First-principles data

## BiCu2GaSe4 (I-42m)
r²SCAN+rVV10 results
atomic volume: 24.2 Å^3/atom

## Cs2LiRhI6 (P-3m1)
r²SCAN+rVV10 results
atomic volume: 37.7 Å^3/atom